r²SCAN+rVV10 predicts that a single W atom adsorbed on a pseudomorphic Cu bilayer on Ru(0001) (remark: the adatom is metastable, as it's lower once it enters or rearranges the surface; it's partly embedded in the top layer; functionals disagree on its spin; the added element's arrangement is assumed) has an energy change on exchange with a surface atom of -1.466 eV.
r²SCAN+rVV10 gives an isolated Ti adatom on Au(111) under 3% biaxial compressive strain (remark: the adatom is metastable, as it's lower once it enters or rearranges the surface) an energy change on exchange with a surface atom of -1.569 eV.
r²SCAN+rVV10 gives an isolated Ta adatom on Al(111) under 3% biaxial tensile strain an energy change on exchange with a surface atom of -3.065 eV.
r²SCAN+rVV10 gives a lone Co adatom on the Ga-alloyed Cu(100) surface, with Ga in 25% of top-layer sites (remark: the added element's arrangement is assumed) an energy change on exchange with a surface atom of -0.318 eV.